Calculated properties

TaSbV2O10 in P4, neutral O vacancy (site 3 of 4), 28-atom cell | PBE | calculated maximum bandgap in the neighbourhood of the Fermi energy: 1.080 eV | calculated E_gap (HOMO-LUMO): 0.559 eV
In₃P₂As in P3m1, neutral vacancy on the In sublattice (V_{In}) (next to 4 P), 24-atom supercell | revPBE+D3 | calculated maximum bandgap in the neighbourhood of the Fermi energy: 0.461 eV | calculated E_gap (HOMO-LUMO): 0.000 eV
SnGe2N4 in Cc, Al substituting for Ge (site 2 of 2), 1 in 8 | LDA | calculated maximum bandgap in the neighbourhood of the Fermi energy: 0.746 eV | calculated E_gap (HOMO-LUMO): 0.000 eV
GeBi₂Sb₂Te₇ in P3m1, neutral vacancy on the Sb sublattice (V_{Sb}) (site 1 of 2), 36-atom supercell | r2SCAN+rVV10 | calculated maximum bandgap in the neighbourhood of the Fermi energy: 0.512 eV | calculated E_gap (HOMO-LUMO): 0.000 eV